Calculated properties

At the r²SCAN level, an H atom (neighbours Ga at 1.58 Å (which has 4 O); nearest O at 2.46 and 2.54 Å) at an O vacancy holding one H (charge 0; as H on metal; the missing O was bonded to 3 Ga; nearest metals Ga at 1.8 Å, Ga at 2.1 Å, Ga at 2.1 Å, In at 3.2 Å and Ga at 3.4 Å) in amorphous In-Ga oxide (In:Ga = 1:5) (remark: a learned potential made the glass; it may ionize in a larger cell; this form is never the stable one in HSE06) shows a net s spin on the atom (in its PAW sphere) of 0.019 electrons. According to RPBE on r²SCAN geometries, Mn migration by the vacancy mechanism in NbN [P-6m2] (on N's site, paired with a vacancy of N) (remark: not checked against measurements; an upper bound; a lower path may be missing; activation energies built on it missed their lab check) has a migration barrier (within the (001) plane) of 3.03 eV, a upper bound on the migration barrier (in all three dimensions) of 4.58 eV and a top of the highest hop in which the guest moves (above the lowest guest-vacancy pair) of 2.22 eV. According to HISS, C on Ge's site next to N on Ge's site in diamond-cubic Ge [Fd-3m] (net spin 1 μB at charge -2 and 0 μB at charge -3) (remark: it has rearranged away from the named sites; one charge is never the lowest (negative U); from an extrapolated curve; such barriers missed their lab check, and real ones can be far lower) has a classical capture barrier from the configuration-coordinate curves (hole capture at charge -3) of 1.21 eV. According to PBEsol ΔSCF on HSE06 geometries, a Ga atom (bonded to 4 N at 1.84 to 2.03 Å; 1.8 Å from the defect's centre; 1.3 Å into the GaN from the interface at the N face (000-1) of GaN) at an N dangling bond (backed by three Ga) (charge -1; 0.8 Å into the GaN from the interface at the N face (000-1) of GaN) in a stack of Si3N4 on the polar faces of GaN (remark: atoms' shifts narrowly missed their lab check; one small model of the interface) has a core-level Ga 2p binding-energy shift (relative to the same atom without the defect) of -0.93 eV, an initial-state part of the Ga 2p shift (relative to the same atom without the defect) of -0.90 eV and a final-state (screening) part of the Ga 2p shift (relative to the same atom without the defect) of -0.03 eV. At the LDA level, monoclinic (P21/c) ZrO2 with Sc on 6.25% of the cation sites and W on 3.12% of the cation sites (stress-free, one quasi-random Zr29Sc2WO64 cell) shows a mean static permittivity (at fixed strain) of 19.9, a lowest principal static permittivity (at fixed strain) of 16.1, a middle principal static permittivity (at fixed strain) of 20.7 and a highest principal static permittivity (at fixed strain) of 22.8. At the PBEsol on r²SCAN+rVV10 geometries level, an isolated slab with 6 metal-atom layers built from bulk ferroelectric Pca21 Hf0.5Zr0.5O2 in the (010) orientation (polar axis c, Hf and Zr in alternate planes, 2×1 cell, bare, doped with 2 N for O and 1 O vacancy per 53 Å² cell, dopants in the outermost cation layer) (remark: not checked against measurements) shows a solution energy (taking up NH3 and giving off H2O) of 2.392 eV per N and a change on doping in the vacuum-level step (face near the dopants minus far face) of -0.60 eV. According to r²SCAN, a Ga atom (bonded to 6 O at 1.92 to 2.13 Å) in a-InGaZnO4 (cooling rate 3 K/ps) (no defects, quench #6) (remark: such values missed their lab check; a learned potential made the glass) has a quadrupole coupling C_Q of ⁷¹Ga of 13.5 MHz and a field-gradient asymmetry η of 0.52. According to r²SCAN, antipolar orthorhombic (Pbca) ZrO2 with Ca on 3.12% of the cation sites, compensating vacancies on 1.56% of the O sites and uncompensated vacancies on 3.12% of the O sites (stress-free, one quasi-random Zr31CaO61 cell) (remark: not checked against measurements) has an energy relative to the polar Pca21 phase of -7.3 meV per formula unit.